Computed values

1. N,N'-dimethylacetamidinate detachment from adsorbed Al(Me-amd)(CH3) on aluminum-terminated NiAl(100), leaving Al(CH3)* and Me-amd*, Me-amd: N,N'-dimethylacetamidinate: harmonic transition-state theory on optB88-vdW//rev-vdW-DF2 (remark: the same calculation in rev-vdW-DF2 missed its lab check on barriers) log10 of the forward rate constant in s⁻¹ (200 °C) 5.1, log10 of the forward rate constant in s⁻¹ (300 °C) 6.6, log10 of the forward rate constant in s⁻¹ (400 °C) 7.6, log10 of the backward rate constant in s⁻¹ (300 °C, per site at unit coverages) 3.7
2. elementary step SiH3CH3* → CH3* + SiH3* over the Si termination of CoSi2(111) in the presence of preadsorbed chlorine (9.9 atoms/nm²), 1.12 nm² cell: harmonic transition-state theory on r2SCAN+rVV10//rev-vdW-DF2 (remark: the same calculation in rev-vdW-DF2 missed its lab check on clean surfaces' barriers; the surface itself rearranges; the layer has a lower arrangement that the search missed; may include a further rebuilding of the surface; no saddle, and the path may rise further) log10 of the forward rate constant in s⁻¹ (200 °C) -21.6, log10 of the forward rate constant in s⁻¹ (300 °C) -15.2, log10 of the forward rate constant in s⁻¹ (400 °C) -10.7
3. dissociation of adsorbed MoF6 into adsorbed MoF5 and F on Cl-covered, Si-terminated tetragonal MoSi2(112) (6.5 Cl nm⁻²), 1.24 nm² cell: harmonic transition-state theory on RPBE//rev-vdW-DF2 (remark: the surface itself rearranges; the layer rearranges into a higher form than its reference, and a lower one may exist; may include a further rebuilding of the surface; may be too fast, as any rise to the separated fragments isn't counted; the reactant is unbound in this method, so this means little) log10 of the forward rate constant in s⁻¹ (200 °C) 10.9, log10 of the forward rate constant in s⁻¹ (300 °C) 11.1, log10 of the forward rate constant in s⁻¹ (400 °C) 11.3
4. reaction Hf(NH3)CpCl3* → Hf(HCl)(NH2)CpCl2* on Hf/N-terminated HfN(100): harmonic transition-state theory on rev-vdW-DF2 (remark: this method missed its lab check on barriers; an adsorbate's ring lies on the surface, and has nearly left its metal; the barrier may be far too high, as the path may not begin at the reactant's lowest pose; a reactant or product has no intact minimum; further bonds break past the saddle) log10 of the forward rate constant in s⁻¹ (200 °C) -10.3, log10 of the forward rate constant in s⁻¹ (300 °C) -6.4, log10 of the forward rate constant in s⁻¹ (400 °C) -3.8